Crystal; Space group; Case; Theory; Formation energy with Fermi level at valence band top (charge +1) [eV]; Formation energy with Fermi level at valence band top (charge 0) [eV]; Formation energy with Fermi level at valence band top (charge -1) [eV]
Bi2 O9 Si3; P63/m; As substitutional on Si, in the growth environment that most promotes this defect; r²SCAN with HSE06 band edges; -1.67; 1.87; 4.51
As2 Cs1 Se3; Pnma; I substitutional on Se, growth environment most conducive to this defect, lattice site 4c (0.09, 0.25, 0.59); r²SCAN+rVV10 with HSE06 band edges; 0.05; 1.26; 2.62